cubic Sn3SiC4 [P-43m, No. 215], under biaxial strain of +1% in the (001) plane, other dimensions fixed
functional: GGA-PBEsol
remark: doubtful: the k-points may have missed a band edge, or a crossing of bands
conduction-band effective mass: 0.46 mₑ

rhombohedral Bi2Te3 [R-3m, No. 166], -1.5% (0001) biaxial strain
functional: GFN1-xTB (tight binding)
strain-induced change in total energy: 1.838 meV/atom
average in-plane stress (σ_xx + σ_yy)/2 (tensile > 0): -0.651 GPa

tetragonal BaZrAl6 [P4/mmm, No. 123]
functional: GGA-PBE
calculated energy gap: 0.00 eV

trigonal SnSi5 [P3m1, No. 156]
functional: GFN1-xTB (tight binding)
G_H: 36.20 GPa
VRH Young's modulus: 93.74 GPa
C11: 126.9 GPa
C12: 50.33 GPa
C13: 44.65 GPa
C33: 152.7 GPa

Y2InGaO6 [R3]
functional: LDA
mean atomic volume: 12.4 A^3/atom

trigonal In2CS [P3m1, No. 156], +1% (0001) biaxial strain
functional: GGA-PBEsol
remark: without LO-TO splitting
highest optical phonon frequency at Γ: 527 cm-1

2H-WSe2
functional: GW (G0W0 from PBE)
calculated energy gap: 1.34 eV
experiment: band gap 1.2 eV (2H, bulk, indirect)

AlN [P63/mmc]
functional: LDA
conduction-band effective mass: 0.30 mₑ

AuCuMg2Si2 [F222], on the lattice of AuCuZn2Si2
functional: vdW-DF
density of states within about 0.2 eV of the Fermi energy: 0.378 states/eV per atom

tetragonal In2AlSbAs2 [I-4m2, No. 119]
functional: GGA-PBE
remark: doubtful
C44: 31.83 GPa
Hill-averaged Poisson ratio: 0.287
calculated Vickers hardness (empirical relation): 3.671 GPa
longitudinal wave speed c_L in a polycrystal: 4.048 km s⁻¹
transverse acoustic velocity v_T in polycrystalline form: 2.214 km s⁻¹
Debye temperature from elastic constants: 237.9 K

rhombohedral MoAl5 [R-3c, No. 167]
functional: GGA-PBEsol
density of states within about 0.4 eV of the Fermi energy: 0.251 states/eV per atom

Mn3Fe3GaBi [P-6m2], -3% uniaxial strain along [0001], other dimensions held
functional: GGA-PBE
nearest-neighbor distance averaged over all atoms: 2.506 Å
minimum first-shell distance around Ga: 2.645 Å
maximum distance from Ga to its first-shell neighbors: 2.723 Å

rhombohedral GeSi3 [R-3m, No. 166]
functional: GFN1-xTB (tight binding)
G_H: 42.90 GPa
VRH Young's modulus: 109.5 GPa
C11: 143.8 GPa
C12: 53.85 GPa
C13: 46.47 GPa
C33: 151.7 GPa

orthorhombic KNaFe4As4 [Cmmm, No. 65], ferromagnetic order
functional: LDA
remark: doubtful: it includes the strain energy of another functional's geometry
E_form: -0.30 eV per atom

SrHfP2 [R-3m], at 1 GPa
functional: WC
calculated energy gap: 0.00 eV

orthorhombic Pb3HfTi2O9 [Cmmm, No. 65], pressure: 2 GPa
functional: LDA
a-axis lattice constant: 5.566 Å
b-axis length: 16.69 Å
lattice constant c: 3.962 Å
crystal density: 9.380 g/cc
nearest-neighbor distance averaged over all atoms: 2.071 Å

GaGe2InTe5 [P3m1]
functional: LDA
mean atomic volume: 26.9 A^3/atom

orthorhombic Nb3CrN4 [Imm2, No. 44], -1% (010) biaxial strain
functional: CHGNet 0.3.0 (machine-learned potential)
strain-induced change in total energy: 3.472 meV/atom
average in-plane stress (σ_xx + σ_yy)/2 (tensile > 0): -5.463 GPa

zinc-blende ZnS [F-43m], -0.5% biaxial strain in the (111) plane
functional: HSE06@PBE
calculated E_g (direct): 3.426 eV
experiment: unstrained ZnS (sphalerite, F-43m): band gap 3.54 eV (298 K)

tetragonal GeBiGaSe4 [I-4m2, No. 119], same cell size and shape as GeBiSbSe4
functional: GGA-PBE
nearest-neighbor distance averaged over all atoms: 2.756 Å
avg. NN distance at the Ga site (6 neighbors): 2.789 Å

ZnSnO2 [P4mm]
functional: MACE-MPA-0 (machine-learned potential)
remark: doubtful: it includes the strain energy of another functional's geometry
E_form: -1.25 eV per atom

hexagonal Li2ZnNbO4 [P-6m2, No. 187]
functional: PET-OMat-S (machine-learned potential)
remark: without LO-TO splitting
highest optical phonon frequency at Γ: 723 cm-1

trigonal Cd2Zn2S3Se [P3m1, No. 156]
functional: MACE-MPA-0 (machine-learned potential)
E_form: -0.68 eV per atom

W3MoO12 [Pmm2], +1.5% biaxial strain in the (001) plane
functional: GGA-PBE
mean atomic volume: 14.6 A^3/atom

TaMoS4, atomically thin sheet
functional: GGA-PBEsol
a-axis lattice constant: 3.231 Å
b-axis length: 5.605 Å
nearest-neighbor distance averaged over all atoms: 2.413 Å
vertical distance between the top and bottom atoms: 3.111 Å
minimum first-shell distance around S: 2.408 Å
maximum distance from S to its first-shell neighbors: 2.449 Å

rhombohedral TiVO3 [R3c, No. 161], same cell size and shape as TiAlO3
functional: r²SCAN
total magnetic moment per atom: 0.30 μB per atom

monoclinic Co5PdNi [Cm, No. 8]
functional: EAM (force field)
lowest zone-center optical phonon frequency (negative if imaginary): 96.54 cm-1

orthorhombic Ti2WAl5 [Pmm2, No. 25]
functional: PET-OMat-S (machine-learned potential)
mean atomic volume: 15.7 A^3/atom

trigonal Sc2InN3 [P-3m1, No. 164], +1.2% (0001) biaxial strain
functional: GGA-PBE
mean atomic volume: 12.2 A^3/atom

PbPtSe4, atomically thin sheet, same cell size and shape as SnPtSe4
functional: HSE
conduction band minimum below the vacuum level: 5.35 eV

2H-CuAlO2 [P6_3/mmc, No. 194], pressure: 12 GPa
functional: HSEsol
calculated E_g (direct): 3.787 eV

orthorhombic EuAlF4Cl [Pmmn, No. 59]
functional: PBE+U
a-axis lattice constant: 3.831 Å
b-axis length: 5.906 Å
lattice constant c: 9.697 Å